Calculated properties

r2SCAN on r2SCAN+rVV10 geometries predicts that a Cl atom (bonded to 2 Zn of the surface) of reacted SiMe3Cl (split into C3H9Si (on F) and Cl (on Zn)) on wurtzite ZnO(10-10) fluorinated to 11.9 F/nm² (adsorbate coverage of 0.75 per nm²) (remark: the surface is metastable, as it has a lower form; other products may be lower) has a Bader charge of Cl (ground state) of -0.60 e, a Bader charge of Cl (with the core hole, counting its charge) of 0.07 e and an adsorbate's gain of Bader electrons with the core hole (which overstates the charge transfer) of 0.29. r2SCAN on r2SCAN+rVV10 geometries gives a Cl atom (bonded to Al, and to Zr of the surface) of intact adsorbed AlMe2Cl on bare (-111) surface of monoclinic ZrO2 (adsorbate coverage of 0.75 per nm²) a Bader charge of Cl (ground state) of -0.80 e, a Bader charge of Cl (with the core hole, counting its charge) of -0.03 e and an adsorbate's gain of Bader electrons with the core hole (which overstates the charge transfer) of 0.16.